| Compound | Space group | Case | Functional | Remark | Result |
|---|---|---|---|---|---|
| TiN | Fm3̄m, cubic | Auᵢ diffusion | RPBE on r2SCAN geometries | not checked against measurements | 3D migration barrier 1.53 eV; highest saddle-point energy along the Au diffusion path relative to bulk Au 12.94 eV; ΔE (true interstitial − most stable form, on a host atom's site) 1.22 eV; migration barrier for purely interstitial diffusion, without occupying a host lattice site 0.31 eV |
| gas-phase dissociative electron attachment e⁻ + MoCpH2 → MoH2 + Cp⁻ | - | - | B2GP-PLYP-D3(BJ)//ωB97X-D3(BJ) | not checked against measurements | 0 K thermochemical threshold energy 1.81 eV |
| 4H-SiC | P63mc | Ga on C's site, on the 2b site with 4 Si neighbours at a mean 1.88 Å, in the growth that favours it most, with chemical potentials relative to the elements of 0 eV for Ga and -0.59 eV for C | r2SCAN with HSE06 band edges | not converged with the cell's size; the defect may not keep this charge in a larger cell; an unsure finite-size correction; not checked against measurements | charge-state +5 formation energy (EF at the VB maximum) 4.74 eV; charge-state +4 formation energy (EF at the VB maximum) 4.22 eV |
| homogeneous gas reaction in which MoF₅ and AlCl₃ swap ligands to yield MoClF₄ and AlCl₂F | - | - | r2SCAN-D4//ωB97X-D3(BJ) | not checked against measurements | ΔH_rxn at 298 K -27.0 kJ mol⁻¹ |
| gas-phase dissociative electron attachment e⁻ + ZrCl(OEt) → ZrCl + OEt⁻ | - | - | PBE0-D3(BJ)//ωB97X-D3(BJ) | not checked against measurements; a ground state's spin is unsure | 0 K thermochemical threshold energy 3.55 eV |
| V_O plus 2 N replacing 2 neighboring O, near the a-HfO₂/a-In₃GaZn₂O₈ heterointerface | - | 0.5 Å from interface 1 on the amorphous In₃GaZn₂O₈ side | r²SCAN | one site in one model; the glass itself may hold the carrier; the defect moves or rebonds away from this site; a nearby site is lower; a lower state of another sort isn't counted; the same calculation in HSE06 missed its lab check | Fermi level above the amorphous In₃GaZn₂O₈ VBM at which charge states +4 and 0 have equal formation energy 1.01 eV |
| amorphous indium gallium zinc oxide (In:Ga:Zn = 3:1:1 in atomic ratio) with interstitial hydrogen | - | - | HSE06 | a learned potential made the glass; not checked against measurements; the RPA puts such levels lower in energy | std. dev. among sites of the +1/-1 transition energy level (only hydride sites kept for q = -1) 0.16 eV |
| corundum (Al₂O₃) | - | Fe(Al) center, spin-polarized, total moment 2 μB at charge state +1 and 3 μB at charge state 0, not the lowest-energy structure but a metastable one at charge state 0 | HISS + one-dimensional multiphonon theory with HSE06 coupling | a lower electronic state was found; such values missed their lab check badly, and real capture can be far faster | direct nonradiative multiphonon hole capture cross section at T = 300 K, initial charge state 0 7.1e-18 cm² |
| amorphous indium-zinc oxide (1:5 In:Zn) | - | Zn atom (bonded to 4 O at 1.93 to 2.01 Å) (the higher in coupling of 2 such), non-defective cell, melt-quench realization 1 | HSE06 on r2SCAN geometries | such values missed their lab check; a learned potential made the glass | C_Q (e²qQ/h) of ⁶⁷Zn 25.3 MHz |
| Cu | Fm3̄m, cubic | silver as a solute on the (111) face, substitutional Ag in the Cu edge row of a close-packed step (type B, triangular microfacet), Ag–Ag spacing 7.6 Å along the step, unreconstructed vicinal (332) with 11.7 Å terraces | PBEsol | - | height relative to the unrelaxed step edge 0.09 Å; in-plane offset Δx from the unrelaxed step edge in the step-down direction 0.07 Å; shortest Ag-Cu interatomic distance 2.59 Å |
| MoAs₂ | C2/m, monoclinic | structure optimized with r2SCAN, axes chosen so that a > c > b | PBEsol + Boltzmann transport with a constant mean free path | the same calculation in r2SCAN missed its lab check; a component's sign depends on the scattering that is assumed; so anisotropic that a polycrystal's value can lie far from the mean | ordinary ⟨RH⟩ (295 K, B → 0, orientation average) -3.36 ×10⁻¹⁰ m³/C |
| a-SiO₂ with a free-OH surface coverage of 1.4 groups/nm² | - | etch step (*O)2SiF2 + HF(g) → (*O)SiF3 + *OH (HF breaking the Si-O back bond, with a neighbouring group of the surface as the proton's relay; once the site has reacted with 1 HF), at the Si atom initially bonded to two F (1.58, 1.58 Å) and two O (1.59, 1.60 Å), 1.60 Å bond cleaved, 1.45 nm² surface cell | HSE06-D3(BJ)//r2SCAN+rVV10 | not checked against measurements; one patch of a glass that a learned potential made; one site of one small amorphous model; the surface is metastable, as it has a lower form | initial-state adsorption energy Ead (negative for binding) -0.39 eV |
| unsupported 8-cation-layer (101) slab cleaved from ferroelectric o-HfO₂ (Pca21) | - | bulk P along [001], NH₃ surface density of 3 per 36 Å² on each of the two faces | r2SCAN+rVV10 | not checked against measurements; includes the effect of the field from its faces' net charge; it may have no barrier to the lower form; only metastable | half the slab's total excess 2D stress along the 5.01 Å lattice vector (tensile positive) -2.68 N/m; surface excess stress per side of the slab, at right angles to the 5.01 Å cell axis (negative if compressive) 0.43 N/m; magnitude of the excess shear stress per face along the 5.01 Å cell edge 0.41 N/m |
| a-Si₃N₄ surface bearing 4.3 NH₂ groups and 4.3 NH groups per nm² | - | RuO4 adsorbed on a full inhibitor layer of pivalic acid (bound by tBuCOOH + NH2* → C5H9O2* + NH3; 3.4 per nm²), less one molecule per cell,, simulation cell cross-section 1.16 nm² | transition-state theory on optB88-vdW//r2SCAN+rVV10 | not checked against measurements; one patch of a glass that a learned potential made; the slab has a lower form; with estimated vibrations | Arrhenius activation energy of molecular desorption at 250 °C 0.71 eV; log10 k_des (k_des in s⁻¹) for desorption of the intact molecule at 150 °C 6.9; log10 k_des (k_des in s⁻¹) for desorption of the intact molecule at 250 °C 8.6; log10 k_des (k_des in s⁻¹) for desorption of the intact molecule at 350 °C 9.6 |
| P42/nmc Hf₀.₅Zr₀.₅O₂ containing 12.5 cation% Gd, 6.25 cation% Ge and compensating vacancies on 3.12% of O sites | - | stress-free, Hf₁₃Zr₁₃Gd₄Ge₂O₆₂ SQS supercell, one configuration | r2SCAN+rVV10 | - | effective CN of Gd 7.4; mean bond distance of Gd to its bonded neighbours 2.339 Å; effective CN of Hf 6.7; mean bond distance of Hf to its bonded neighbours 2.140 Å; effective CN of Zr 6.5; mean bond distance of Zr to its bonded neighbours 2.145 Å |
| amorphous In-Ga-Zn-O (In:Ga:Zn = 5:1:6) | - | In atom (bonded to 5 O; 2.56 Å from the defect) at an O vacancy holding one H (charge +1; as H on metal; the missing O was bonded to 3 In; nearest metals In at 2.1 Å, In at 2.3 Å, In at 2.6 Å, In at 2.9 Å and In at 3.3 Å) | HSE06 on r2SCAN geometries | such values missed their lab check, which had only other elements; a learned potential made the glass | ¹¹⁵In C_Q -246 MHz |
| Ir(CH₂CHCH₂)₂* + O* → Ir(CH₂CHCH₂)(CH₂CHCH)* + OH* step on the (111) surface of Ir | - | - | harmonic transition-state theory on rev-vdW-DF2 | this method missed its lab check on barriers; the barrier may be far too high, as the path may not begin at the reactant's lowest pose | lg(kf/s⁻¹) at 200 °C, site-normalised, unit coverages 0.1; lg(kf/s⁻¹) at 300 °C, site-normalised, unit coverages 2.4; lg(kf/s⁻¹) at 400 °C, site-normalised, unit coverages 4.1; log10 kb (s⁻¹ per site, unit coverages) at 300 °C 1.6 |
| interstitial O in amorphous Ga2O3 | - | at a site where it rests at charge 0 as a peroxide ion, with O bonded to Ga at 1.97 Å, Ga at 2.01 Å, and O bonded to Ga at 1.88 Å, Ga at 2.12 Å | HSE06 (relaxed in HSE06) | a learned potential made the glass; not checked against measurements, and a related check on crystals missed; the RPA puts such levels lower in energy; one site in one model | trap depth Ec − Et (0/−2) 1.84 eV |
| PtLi₂H₂ | Immm, orthorhombic | structure optimized with r2SCAN, axes chosen so that c > b > a | r2SCAN + Boltzmann transport with a constant mean free path | this method missed its lab check; the mean Hall coefficient's sign depends on the scattering that is assumed; so anisotropic that a polycrystal's value can lie far from the mean; numerically unsure, as it hardly conducts in one direction | ordinary RH (B ∥ a, B → 0, 295 K) -8.06 ×10⁻¹⁰ m³/C; normal Hall coefficient at 295 K (low field along b, negative for n-type conduction) 2.97 ×10⁻¹⁰ m³/C; ordinary Hall coefficient R0 in the low-field limit (T = 295 K, H ∥ c, negative for electrons) 0.037 ×10⁻¹⁰ m³/C; ordinary ⟨RH⟩ (295 K, B → 0, orientation average) -1.69 ×10⁻¹⁰ m³/C |
| CH₂C(CH)N* → CH₂CCH* + N* on the Al-terminated θ-CuAl₂(001) surface | - | - | r2SCAN+rVV10//rev-vdW-DF2 | the same calculation in rev-vdW-DF2 missed its lab check; the surface itself rearranges | intrinsic activation energy of the surface step, from the adsorbed reactant 1.49 eV |
| sphalerite ZnTe | - | Al(Zn) center | DD-RSH-CAM | this method missed its lab check | most positive stable charge 1 e; minimum stable charge state -1 e |
| bare Rh(111) | - | B atom (bonded to 3 Cl, and to Rh of the surface) of intact adsorbed BCl3, coverage 1.01 per nm² | r2SCAN ΔSCF on r2SCAN+rVV10 geometries | not checked against measurements; at best metastable, as a reacted form is lower | ΔBE(B 1s) vs. B bonded to 3 Cl in gas-phase BCl₃, after adding the work function Φ of the adsorbate-free surface -3.94 eV; initial-state B 1s binding energy shift (vs. B bound to 3 Cl in gaseous BCl₃, work function of the adsorbate-free surface added) -0.69 eV; screening contribution to the B 1s binding energy shift with respect to B bound to 3 Cl in gaseous BCl₃, with the work function of the adsorbate-free surface added -3.25 eV |
| gaseous IrCp(cod) | - | name: (1,5-cyclooctadiene)(cyclopentadienyl)iridium | ωB97X-D3(BJ) | - | Hirshfeld charge q(Ir) 0.19 e; Hirshfeld charge on the Cp ligand 0.00 e; Hirshfeld charge on the 1,5-cyclooctadiene ligand -0.19 e |
| CoSi₂(111) (bare, Si-Co-Si termination) | - | Zn atom (in C2H5Zn; bonded to C, and to 3 Si and 2 Co of the surface) of reacted ZnEt2 (split into C2H5Zn (on Co and Si) and C2H5 (on Si)), at a coverage of 0.91/nm² | PBEsol ΔSCF on r2SCAN+rVV10 geometries | not checked against measurements; other products may be lower | core-level Zn 2p3/2 binding-energy shift (relative to Zn bonded to 2 C in gaseous ZnEt2, after adding the adsorbate-free surface's work function) -2.25 eV |